First-principles data

r²SCAN+rVV10 gives sodium aluminum iodide (space group Pnma) a sodium phonon band centre of 108 cm-1, an aluminum phonon band centre of 306 cm-1 and an iodine phonon band centre of 69 cm-1.